Computed values

| Formula | Symmetry | Functional | Theoretical lowest direct band-gap energy E_dir [eV] |
|---|---|---|---|
| ordered ZnS0.5Se0.5 | P-4m2 | HSEsol | 2.494 |